Simulation summary

compound & case & theory & remark & result \\
\hline
Ni-site Ti at the (011) twin boundary in NiSi (MnP structure type) & one solute atom per 0.66 nm² & r2SCAN & not checked against measurements & Rice-Wang change in the work of separation per solute atom (negative if embrittling) (solute at its most stable site on either fracture surface) -0.68 eV; change in the work of separation per area (solute at its most stable site on either fracture surface) -0.16 J/m²; free-surface segregation energy from a substitutional site in bulk NiSi (negative if bound) (solute at its most stable site on either fracture surface) -1.05 eV \\
W-doped Σ7 (0001) twist grain boundary in hcp Ru & one solute atom per 1.33 nm² & RPBE & only its sign in r2SCAN was checked against measurements & Rice-Wang change in the work of separation per solute atom (negative if embrittling) (solute at its most stable site on either fracture surface) -0.22 eV \\
N at the Cu(111)/TiN(111) coincidence interface with Ti-terminated TiN & one solute atom per 0.66 nm², matched at 4:3 surface cells, rotated by 30°, TiN strained by -2.4% and -2.4% & r2SCAN & this method missed its lab check; an idealized interface, with no sites tried inside the TiN; the conductor would break within itself first & Rice-Wang change in the work of separation per solute atom (negative if embrittling) (solute on the Cu fracture surface) 2.45 eV; change in the work of separation per area (solute on the Cu fracture surface) 0.59 J/m² \\
Ti at the coincidence interface of Mo(110) with Ru(0001) & one solute atom per 1.05 nm², matched at 15:16 surface cells, rotated by 24.7°, Ru strained by 3% and 0.9% & RPBE & the same calculation in r2SCAN missed its lab check; an idealized interface, with no sites tried inside the Ru & Rice-Wang change in the work of separation per solute atom (negative if embrittling) (solute on the Ru fracture surface) 0.24 eV \\
molybdenum at the coincidence-lattice interface between Ru(0001) and the Ta-terminated (0001) face of WC-type TaN & one solute atom per 1.01 nm², matched at 16:13 surface cells, rotated by 13.9°, TaN strained by 2.2% and 2.2% & PBEsol & the same calculation in r2SCAN missed its lab check; an idealized interface, with no sites tried inside the TaN; the conductor would break within itself first & Rice-Wang change in the work of separation per solute atom (negative if embrittling) (solute on the Ru fracture surface) -0.28 eV \\
interstitial F at the metastable form of the coincidence interface of Al3Sc(111) with N-terminated wurtzite AlN(000-1) & one solute atom per 1.16 nm², matched at 4:13 surface cells, rotated by 13.9°, AlN strained by 3.2% and 3.2% & r2SCAN & this method missed its lab check; an idealized interface, with no sites tried inside the AlN; the clean interface may be only metastable; the conductor would break within itself first; the fracture surfaces are metastable; includes a transfer of charge that parted faces wouldn't have & Rice-Wang change in the work of separation per solute atom (negative if embrittling) (solute on the AlN fracture surface) 2.27 eV; change in the work of separation per area (solute on the AlN fracture surface) 0.31 J/m² \\
S substituting for Al at the Σ3 (112)[1-10] symmetric tilt grain boundary in RuAl with the CsCl structure & one solute atom per 0.87 nm² & RPBE & not checked against measurements & Rice-Wang change in the work of separation per solute atom (negative if embrittling) (solute at its most stable site on either fracture surface) -1.77 eV \\
interstitial C at the coincidence interface of Pnma NiSi(010) with two sheets of graphene & one solute atom per 1.13 nm², matched at 4:21 surface cells, rotated by 12.6°, graphene strained by 2.4% and 1% & rev-vdW-DF2 & the same calculation in r2SCAN missed its lab check; an idealized interface, with no sites tried inside the graphene & Rice-Wang change in the work of separation per solute atom (negative if embrittling) (solute on the NiSi fracture surface) 0.00 eV \\
Mn at the Cu(111)/3C-SiC(111) coincidence interface with Si-terminated SiC & one solute atom per 0.72 nm², matched at 13:9 surface cells, rotated by 13.9°, SiC strained by -1.4% and -1.4% & PBEsol & the same calculation in r2SCAN missed its lab check; an idealized interface, with no sites tried inside the SiC; the conductor would break within itself first & Rice-Wang change in the work of separation per solute atom (negative if embrittling) (solute on the Cu fracture surface) 0.42 eV \\
hydrogen at the coincidence-lattice interface of copper (111) with the tantalum-terminated (0001) face of WC-type TaN & one solute atom per 0.66 nm², matched at 4:3 surface cells, rotated by 30°, TaN strained by -0.6% and -0.6% & PBEsol & the same calculation in r2SCAN missed its lab check; an idealized interface, with no sites tried inside the TaN; the conductor would break within itself first & Rice-Wang change in the work of separation per solute atom (negative if embrittling) (solute on the Cu fracture surface) -0.12 eV \\
thorium at the coincidence-lattice interface between Ir(111) and the N-terminated (000-1) face of wurtzite-structure AlN & one solute atom per 0.77 nm², matched at 4:3 surface cells, rotated by 30°, AlN strained by 1% and 1% & PBEsol & the same calculation in r2SCAN missed its lab check; an idealized interface, with no sites tried inside the AlN; includes a transfer of charge that parted faces wouldn't have & Rice-Wang change in the work of separation per solute atom (negative if embrittling) (solute on the AlN fracture surface) -3.95 eV \\
O segregated to the coincidence interface between Mo(110) and Si-terminated 3C-SiC(111) & one solute atom per 0.84 nm², matched at 6:5 surface cells, rotated by 19.5°, SiC strained by 2.3% and 0.2% & PBEsol & the same calculation in r2SCAN missed its lab check; an idealized interface, with no sites tried inside the SiC & Rice-Wang change in the work of separation per solute atom (negative if embrittling) (solute on the Mo fracture surface) -2.16 eV \\
Co segregated to the coincidence interface between Mo(001) and TiN(001) & one solute atom per 0.79 nm², matched at 8:9 surface cells, rotated by 45°, TiN strained by -0.7% and -0.7% & r2SCAN & this method missed its lab check; an idealized interface, with no sites tried inside the TiN & Rice-Wang change in the work of separation per solute atom (negative if embrittling) (solute on the TiN fracture surface) 4.01 eV; change in the work of separation per area (solute on the TiN fracture surface) 0.81 J/m² \\
interstitial F at the coincidence interface of C54 TiSi2(001) with Ta-terminated WC-type TaN(0001) & one solute atom per 1.38 nm², matched at 7:19 surface cells, rotated by 4.2°, TaN strained by -1.2% and -1.8%, with a the shortest axis and c the longest & PBEsol & the same calculation in r2SCAN missed its lab check; an idealized interface, with no sites tried inside the TaN; the conductor would break within itself first & Rice-Wang change in the work of separation per solute atom (negative if embrittling) (solute on the TaN fracture surface) -2.54 eV \\
W at the Rh(111)/3C-SiC(111) coincidence interface with Si-terminated SiC & one solute atom per 0.75 nm², matched at 4:3 surface cells, rotated by 30°, SiC strained by 0.7% and 0.7% & PBEsol & the same calculation in r2SCAN missed its lab check; an idealized interface, with no sites tried inside the SiC; the conductor would break within itself first & Rice-Wang change in the work of separation per solute atom (negative if embrittling) (solute on the Rh fracture surface) -0.28 eV \\
interstitial C at the coincidence interface of Si-terminated CoSi2(111) with N-terminated wurtzite AlN(000-1) & one solute atom per 1.10 nm², matched at 9:13 surface cells, rotated by 13.9°, AlN strained by 0.7% and 0.7% & RPBE & the same calculation in r2SCAN missed its lab check; an idealized interface, with no sites tried inside the AlN; the conductor would break within itself first; includes a transfer of charge that parted faces wouldn't have & Rice-Wang change in the work of separation per solute atom (negative if embrittling) (solute on the AlN fracture surface) -2.22 eV \\